Computed values

compound & symmetry & system & method & remark & result \\
\hline
hydroxylated rutile SnO$_{2}$(110) (4.7 terminal OH nm⁻², 4.7 bridging OH nm⁻²) & - & reaction OH* + NH3 → NH2* + H2O (surface group's replacement), 1.29 nm² surface cell & transition-state theory on HSE06-D3(BJ)//r2SCAN+rVV10 & not checked against measurements; sensitive to the slab's thickness & log₁₀ of the rate of crossing the barrier from the gas, per free site, in s⁻¹, at p = 1 Torr and T = 100 °C -22.0; log₁₀ of the rate of crossing the barrier from the gas, per free site, in s⁻¹, at p = 1 Torr and T = 200 °C -17.0; log₁₀ of the rate of crossing the barrier from the gas, per free site, in s⁻¹, at p = 1 Torr and T = 300 °C -13.6; log₁₀ of the rate of crossing the barrier from the gas, per free site, in s⁻¹, at p = 1 Torr and T = 400 °C -11.3; log10 of the rate coefficient in s⁻¹ for crossing the barrier out of the adsorbed state at 100 °C -18.4; log10 of the rate coefficient in s⁻¹ for crossing the barrier out of the adsorbed state at 200 °C -12.0 \\
bare Mo(110) slab & - & C atom (bonded to O and 2 C, and to Mo of the surface; C-O 1.40 Å, C-C 1.46 to 1.51 Å, C-surface Mo 2.22 Å; one of 2 alike) of intact adsorbed Ru(acac)3, surface coverage 0.65 nm⁻² & PBEsol ΔSCF on r2SCAN+rVV10 geometries & its lab check passed, but had no case like this; partly dissociated, with a bond stretched by over 18%; at best metastable, as a reacted form is lower & C 1s BE (vs. E$_{F}$, one-point calibration to experiment) 285.38 eV \\
transfer of one hydrogen atom from Si$_{3}$H$_{8}$* to the surface, leaving SiH$_{3}$SiH$_{2}$SiH$_{2}$*, on NiSi(111) (Ni/Si-terminated, 2.6 preadsorbed PF$_{3}$/nm²) & - & surface cell area 1.16 nm² & RPBE//rev-vdW-DF2 & any barrier to entering the layer is left out & transition-state energy referenced to the vapor-phase reactant 1.14 eV \\
4H-SiC & - & P on the C site adjacent to the C self-interstitial, at the h site of C, total magnetic moment 0 μ_B for q = +1 and 1 μ_B for q = 0 & HSE06 & may be a broken-symmetry spin state; it has rearranged away from the named sites & mass-weighted atomic displacement between the relaxed +1 and 0 charge states 4.56 amu^½ Å; ΔR$_{max}$ between charge states +1 and 0 0.54 Å \\
InGaZnO$_{4}$ & - & struck O lattice atom, layered, Ga/Zn ordered, cell edges b < a < c, bound to 1 Ga and 3 In, 182 atoms in the cell, 0 K, PKA direction [-1 0.49 -0.37] (60° from the nearest bond direction), aimed 0.8 Å wide of the Zn atom 3.7 Å ahead, one 20.6 eV recoil trajectory & PBEsol on r2SCAN geometries & not checked against measurements; may be off, as a trajectory didn't conserve energy well; may depend on the k-points and the cell's size & trajectory maximum of E$_{pot}$ − E$_{pot}$(perfect crystal) 14.78 eV \\
cubic GaSb & #216 & struck Ga lattice atom, 11.9 eV transferred to an atom coordinated to 4 Sb, single event, 144 atoms per cell, 0 K, initial momentum along [1 1 0.17], 28° off the direction to a bonded atom, Ga lying 4.3 Å downrange at a lateral offset of 0.5 Å & HSE06 on r2SCAN geometries & not checked against measurements & stored energy of the relaxed damage 4.97 eV \\
interfacial N in the Ir(111)/Si$_{3}$N$_{4}$(0001) coincidence interface (beta polymorph of Si$_{3}$N$_{4}$) & - & area per solute 1.60 nm², supercell with 25:3 surface cells, rotation angle 30°, in-plane strains in Si$_{3}$N$_{4}$ of 3.2% and 3.2% & RPBE & the same calculation in r2SCAN missed its lab check; an idealized interface, with no sites tried inside the Si3N4; may include a gain of the host's own; the fracture surfaces are metastable & free-surface minus interface segregation energy per solute atom (Rice-Wang, negative = embrittling), with the solute on the Ir fracture surface -0.38 eV \\
bixbyite In2O3 & Ia-3 & Al on In's site next to Zn on In's site, charge 0, spin 1/2, on the In site with 6 O at a mean 2.18 Å and the In site with 6 O at a mean 2.19 Å, about C1 symmetry, nucleus: Zn with 4 O at 2.01 to 2.14 Å, part of the defect, 2.65 Å from the atom with the most spin & HSE06 & a lower, rearranged state exists & ⁶⁷Zn electric quadrupole coupling e²qQ/h -19.4 MHz; asymmetry parameter η 0.84; spin-up minus spin-down electron count in the atom's Voronoi cell -0.001 electrons; N$_{s}$↑ − N$_{s}$↓ in the atom's PAW sphere -0.004 electrons; PAW-sphere p spin population of the atom -0.004 electrons; atomic d spin population ρ$_{d}$ (PAW sphere) 0.009 electrons \\